First-principles data

## gaseous MgCl(NH2), name: amidochloromagnesium
r²SCAN-D4//ωB97X-D3(BJ) results
remark: not checked against measurements
VIE: 8.99 eV
adiabatic IP: 8.79 eV
vertical electron affinity (VEA): 0.25 eV
adiabatic electron affinity: 0.73 eV
vertical detachment energy (VDE) of the anion: 1.40 eV

## AlN(10-10) with NH₂ and H coadsorbed one per site on all first-layer Al and N atoms respectively, band of the bend of NH bonded to three Al (the highest in wavenumber of 4 such; one mode per cell) at the reacting site after the step N-H* + SiMe3(NMe2) → N-SiMe3* + HNMe2, simulation cell of 0.9 nm²
PBEsol results
remark: the product may have lower forms
harmonic vibrational wavenumber ν̃: 1037 cm⁻¹

## substrate-free alpha-Al₂O₃ film (R-3c corundum) with (01-12) orientation and 8 layers of cations, indexing cell 4.8 Å × 4.8 Å × 13.0 Å, H₂O uptake of 3 per 24 Å² per side
r²SCAN+rVV10 results
remark: not checked against measurements
average bond length of surface OH bridging 3 metal atoms: 1.95 angstrom
mean Bader charge of surface μ_3-OH: -0.87 e
Bader charge averaged over surface H₂O species that bind no cation: 0.00 e
average M–H₂O bond length for surface H₂O coordinated to 1 cation: 1.91 angstrom
mean net Bader charge of H₂O attached to 1 cation at the surface: -0.07 e

## tetragonal (P42/nmc) HfO2 with Ca on 3.12% of the cation sites and compensating vacancies on 1.56% of the O sites, clamped to the polar phase's (111) plane at 0% biaxial strain, in its own lowest orientation, one quasi-random Hf31CaO63 cell
r²SCAN+rVV10 results
remark: this method missed its lab check; the tetragonal cell is distorted, and is tetragonal only on average
relative energy with respect to the ferroelectric Pca2_1 film: 53.5 meV per formula unit

## BaPb (space group #63), DFT-r2SCAN optimised structure, c_0 < a_0 < b_0
HSE06 + Boltzmann transport with a constant relaxation time results
remark: the same calculation in r2SCAN missed its lab check on Hall coefficients for a constant mean free path; a component's sign depends on the scattering that is assumed; so anisotropic that a polycrystal's value can lie far from the mean
ordinary Hall coefficient for B ∥ a and ω_cτ ≪ 1 at 295 K (R_H < 0 for electrons): -36.7 ×10⁻¹⁰ m³/C
low-field ordinary Hall constant at 295 K for a field applied along the b direction (positive if hole-like): 6.56 ×10⁻¹⁰ m³/C
ordinary weak-field Hall coefficient at 295 K with the field along the c axis (negative for electron-like carriers): -27.9 ×10⁻¹⁰ m³/C
orientation-averaged normal Hall coefficient at 295 K (low field, negative for n-type conduction): -19.4 ×10⁻¹⁰ m³/C

## gas-phase ion-pair dissociation e⁻ + GaClBr → GaCl⁺ + Br⁻ + e⁻
PBE0-D3(BJ)//ωB97X-D3(BJ) results
remark: not checked against measurements
thermodynamic energy threshold E_thr at 0 K: 8.16 eV

## Gd-doped zinc-blende Al₀.₇₅Sc₀.₂₅N (2.08% of cations replaced), zero stress, one Al₃₅Sc₁₂GdN₄₈ special quasirandom structure (SQS)
PBEsol results
remark: not checked against measurements
cell parameter a: 4.513 angstrom

## boron impurity at the CSL Σ3 (111)[1-10] symmetric tilt boundary in face-centred cubic copper, one segregated atom for every 0.66 nm² of boundary
RPBE results
remark: only its sign in r2SCAN was checked against measurements
Rice-Wang change in cleavage work per impurity atom (negative when embrittling), impurity left in place on cleavage: -0.23 eV

## acetic acid adsorbed on hydroxylated monoclinic HfO2(-111), with 2.3 terminal OH and 2.3 bridging OH per nm², coverage 0.76 per nm², intact
RPBE-D3//r²SCAN+rVV10 results
remark: not checked against measurements; at best metastable, as a reacted form is lower in r2SCAN+rVV10
ΔE_ads (negative means binding): -1.28 eV

## atomic N adsorbed on Ir(111), with a quarter layer of O in fcc hollows (2×2), surface concentration 0.98E14 cm-2
r²SCAN+rVV10 results
shortest N-Ir bond length between adsorbate and surface: 1.92 angstrom

## non-crystalline Si₃N₄ with 4.3 surface NH₂ and 4.3 surface NH per square nanometer, reaction [C4H11O3Si]* + Mo(CO)6 → [C4H11O3Si]Mo(CO)5* + CO at a full inhibitor layer of butyltrihydroxysilane (bound by Si(nBu)(OH)3 + NH2* → SiC4H11O3* + NH3; 3.4 per nm²), less one molecule per cell,, supercell area of 1.16 nm²
r²SCAN+rVV10 results
remark: an unconfirmed saddle; one patch of a glass that a learned potential made; the reference layer relaxed to a lower form; the slab has a lower form
reacting Mo···O separation at the transition state: 2.73 angstrom
reacting Mo···C separation at the transition state: 2.71 angstrom

## the reaction RuCp2(g) + Al(CH3)3(g) + 1.265 H2(g) → RuAl(s) + 37/17 CpH(g) + 36/17 CH4(g)
rev-vdW-DF2 results
remark: this method missed its lab check, putting depositions too far uphill
reaction energy without zero-point or thermal corrections: -2.18 eV
free energy of reaction, ΔG_r, at 200 °C and a partial pressure of 1 bar for each gas: -2.56 eV
free energy of reaction, ΔG_r, at 300 °C and a partial pressure of 1 bar for each gas: -2.67 eV
free energy of reaction, ΔG_r, at 400 °C and a partial pressure of 1 bar for each gas: -2.78 eV

## gas-phase addition of H₂O to WOCl₄ to form W(OH)₂Cl₄
r²SCAN-D4//ωB97X-D3(BJ) results
remark: not checked against measurements
enthalpy of the singlet transition state relative to the separated reactants at 298 K: 66.6 kJ mol⁻¹

## 2-atom platinum cluster on oxygen-covered Ru(0001) (1/4 monolayer, hcp hollows, 2×2), lowest-energy flat-lying configuration
r²SCAN+rVV10 results
remark: the slab's magnetism may be an artefact
shortest Pt-Pt internuclear distance in the cluster: 2.61 angstrom
shortest bond length to surface Ru: 2.56 angstrom
sum of the Bader charges of the cluster atoms: -0.43 e
net Hirshfeld spin moment of the cluster: 0.0 μ_B
cluster adhesion energy referenced to the unrelaxed gas-phase cluster in its supported shape (positive means bound): 7.06 eV

## tungsten disulfide (WS₂), lattice S atom given an initial recoil energy, 2H polytype, bonded to 3 W, 150-atom cell at 0 K, at r2SCAN+rVV10's lattice, kicked about 3° off the line of one of its bonds, away from that neighbour, 98° from pointing at a bonded neighbour, 133° from the c axis, on a line that passes 0.3 Å from the S atom 4.8 Å ahead
r²SCAN molecular dynamics results
largest single-atom E_kin excluding the struck atom, following a recoil of 6.91 eV: 1.2 eV
largest single-atom E_kin excluding the struck atom, following a recoil of 8.29 eV: 1.8 eV
largest single-atom E_kin excluding the struck atom, following a recoil of 9.09 eV: 2.1 eV
largest single-atom E_kin excluding the struck atom, following a recoil of 9.95 eV: 0.4 eV

## a-TiO₂, reaction Ti-O + HF → Ti-F + H-O of one molecule with one Ti-O bond, single typical site: bond length 1.95 Å, Ti under attack with 6 O neighbors, departing O with 3 Ti neighbors and angles to the bond of 107° and 135°
r²SCAN+rVV10 results
remark: a learned potential made the glass; other bonds change too; the molecule splits at another bond first; the attacked bond doesn't fully break
ZPE-corrected minus uncorrected reaction energy (both measured from the free gas and the empty glass): 0.13 eV

## adsorbed CH₂CHCHCCH₂ on Mo(111)
rev-vdW-DF2 results
remark: this method missed its lab check on binding energies
ΔG_ads (harmonic approximation, 200 °C, 10 Pa): -2.26 eV
ΔG_ads (harmonic approximation, 300 °C, 10 Pa): -1.95 eV
ΔG_ads (harmonic approximation, 400 °C, 10 Pa): -1.66 eV

## B at the coincidence interface of Ru(0001) with Ti-terminated TiN(111), one solute atom per 1.01 nm², matched at 16:13 surface cells, rotated by 13.9°, TiN strained by 0.3% and 0.3%
PBEsol results
remark: the same calculation in r2SCAN missed its lab check; an idealized interface, with no sites tried inside the TiN; the conductor would break within itself first
Rice-Wang embrittlement energy per solute atom, signed negative for embrittlers and positive for cohesion enhancers, solute ending up on the Ru fracture surface: -0.01 eV

## monoclinic P21/c Hf₀.₅Zr₀.₅O₂ co-doped with Sc (3.12%) and P (3.12%) on the cation sublattice, zero stress, one Hf₁₅Zr₁₅ScPO₆₄ special quasirandom structure (SQS)
LDA results
remark: not checked against measurements
pseudocubic lattice parameter, shortest axis: 5.081 angstrom
intermediate pseudocubic lattice constant: 5.123 angstrom
longest pseudocubic axis: 5.255 angstrom

## gaseous VO(OH)2, name: dihydroxooxovanadium
binary-encounter-Bethe (BEB) theory on Hartree-Fock orbitals with an ωB97M-V threshold results
remark: not checked against measurements; its ionization threshold is unsure; Hartree-Fock's electronic state may differ from DFT's
electron-impact ionisation rate coefficient for Maxwellian electrons at kT = 2 eV: 1.3e-16 m³/s
electron-impact ionisation rate coefficient for Maxwellian electrons at kT = 3 eV: 1e-15 m³/s
electron-impact ionisation rate coefficient for Maxwellian electrons at kT = 5 eV: 7.5e-15 m³/s
electron-impact ionisation rate coefficient for Maxwellian electrons at kT = 10 eV: 4.4e-14 m³/s

## gas-phase formation of Ti(SiCl₃)I₃ and HI from TiI₄ and SiHCl₃ by silylation
ωB97X-D3(BJ) results
new Ti–Si bond length in the first product: 2.49 angstrom
Ti–Si Mayer bond order in the first product (new bond): 0.90
charge on Ti in the first product from Hirshfeld population analysis: 0.17 e
H-I distance (new bond, second product): 1.61 angstrom
MBO(H–I) for the new bond in the second product: 0.99

## zinc-blende GaAs (space group F-43m), vacancy of Ga next to interstitial H, charge -2
r²SCAN results
remark: such values missed their lab check, which had only other elements; one k-point can split like atoms by about 0.3 eV
ΔE_B(Ga 2p) relative to the perfect crystal (initial state, mean of 3 atoms 3.6 Å from the defect centre): -0.36 eV
ΔE_B(Ga 2p) relative to the perfect crystal (initial state, mean of 6 atoms 4.0 Å from the defect centre): -0.60 eV
ΔE_B(Ga 2p) relative to the perfect crystal (initial state, mean of 3 atoms 4.4 Å from the defect centre): -0.60 eV

## Ta-doped Rh(111) (one substitutional Ta in the topmost layer)
r²SCAN+rVV10 on rescaled rev-vdW-DF2 geometries results
remark: the same calculation in rev-vdW-DF2 missed its lab check on pure metals; the slab may have a lower magnetic state
substitutional formation energy E_form (Ta supplied by solid tantalum, Rh removed to solid rhodium): -1.91 eV
segregation energy ΔE_seg referenced to a like site 4.3 Å beneath the surface (negative values favour this site): 0.28 eV

## Si2Cl6 adsorbed on Si-terminated CoSi2(111) precovered with 2.0 Co(Cp) per nm², A = 1.49 nm²
r²SCAN+rVV10//rev-vdW-DF2 results
remark: the same calculation in rev-vdW-DF2 missed its lab check on clean surfaces; the clean surface's cell may differ in width
shift in adsorption energy vs. the clean surface (positive if weaker): -0.06 eV